DFT results

Antimony substituting for phosphorus (SbP) (next to 3 Ru and 6 Zr) in ZrRuP (space group P31m) (1 in 9) was studied in optB88-vdW (remark: doubtful: the average over energy may be far from the value at the Fermi level itself, and can even change the other way), where its density of states within about 0.4 eV of the Fermi energy equals 0.514 states/eV per atom. Within BLYP, a neutral O interstitial in Sr2Au2Al (space group Fdd2) (30-atom cell) is found to have a density of states within about 0.4 eV of the Fermi energy of 0.511 states/eV per atom. Within HSE, Re substituting for Fe in Fe3Ge (space group Pm-3m) (1 in 24) is found to have a density of states within about 0.4 eV of the Fermi energy of 0.340 states/eV per atom, a spin polarization ratio near the Fermi energy of -15.04 %, a M_tot per cell of 65.55 μ_B and a highest spin magnetic moment among all atomic sites of 3.047 μ_B. Within GGA-PBEsol, a neutral silicon-site vacancy (VSi) (next to 2 Pd, 6 Sc and 1 Si) in Sc₅Pd₄Si₆ (space group C2/m) (30-atom cell) is found to have a density of states within about 0.4 eV of the Fermi energy of 0.467 states/eV per atom. CoPt₂Ni₉ (space group P3̄m1) was studied in r2SCAN+rVV10, where its density of states within about 0.4 eV of the Fermi energy equals 0.918 states/eV per atom, its spin polarization ratio near the Fermi energy equals -66.52 % and its highest spin magnetic moment among all atomic sites equals 2.006 μ_B. MnIr₈ (space group I4/mmm) was studied in GGA-PBEsol, where its density of states within about 0.4 eV of the Fermi energy equals 0.872 states/eV per atom, its spin polarization ratio near the Fermi energy equals 5.32 % and its highest spin magnetic moment among all atomic sites equals 2.046 μ_B. Rh₃Mg₂In (space group P4/mmm) was studied in r²SCAN, where its density of states within about 0.4 eV of the Fermi energy equals 0.431 states/eV per atom. PdSn₂ (space group Fm3̄m) was studied in r2SCAN+D3(BJ) (remark: doubtful), where its density of states within about 0.4 eV of the Fermi energy equals 0.326 states/eV per atom. Within GGA-PBEsol, thallium substituting for indium (TlIn) in InCrO₂ (space group R3̄m) (1 in 7) is found to have a density of states within about 0.4 eV of the Fermi energy of 0.401 states/eV per atom, a spin polarization ratio near the Fermi energy of 76.25 %, a M_tot per cell of 19.59 μ_B and a highest spin magnetic moment among all atomic sites of 2.465 μ_B. Te substituting for P (8-fold site) in Zr3Pd4P4 (space group Immm) (1 in 12) was studied in HISS, where its density of states within about 0.4 eV of the Fermi energy equals 0.269 states/eV per atom. Within DFT-LDA, A15 Nb₃Ge (space group Pm3̄n) (remark: doubtful: the average over energy may be far from the value at the Fermi level itself, and can even change the other way) is found to have a density of states within about 0.4 eV of the Fermi energy of 1.095 states/eV per atom. Phosphorus substituting for nitrogen (PN) in SrIrBN (space group P4/nmm) (1 in 8) was studied in r²SCAN, where its density of states within about 0.4 eV of the Fermi energy equals 0.466 states/eV per atom. Within optB88-vdW, antimony substituting for tellurium (SbTe) in HfSTe (space group P3̄m1) (1 in 8) is found to have a density of states within about 0.4 eV of the Fermi energy of 0.295 states/eV per atom. Silicon substituting for germanium (Si_{Ge}) in V₆GeSb (space group Pm3̄) (1 in 4) was studied in r2SCAN+D3(BJ)+SOC, where its density of states within about 0.4 eV of the Fermi energy equals 1.047 states/eV per atom. Lithium substituting for cobalt (LiCo) in full-Heusler MnCo₂Sn (6.25% Li) was studied in GGA-PBEsol, where its density of states within about 0.4 eV of the Fermi energy equals 0.494 states/eV per atom, its spin polarization ratio near the Fermi energy equals 39.91 %, its M_tot per cell equals 38.21 μ_B and its highest spin magnetic moment among all atomic sites equals 3.178 μ_B. YPtSn (space group P31m) was studied in DFT-LDA, where its density of states within about 0.4 eV of the Fermi energy equals 0.371 states/eV per atom.